First-principles data

ScInAl₂Se₆ (R3, #146) by PBEsol => static permittivity 22.6
Ga₃P₂As (Cc, #9), -1% biaxial strain in the (001) plane by LDA (remark: doubtful) => mean electron mass 0.08 m_e
W₃MoSe₈ (Pmm2, #25), +3% biaxial strain in the (010) plane by PBE0@PBE => calculated band gap 1.81 eV
MgZnHgTe₃ (Imm2, #44) by r²SCAN => volume 32.5 Å³/atom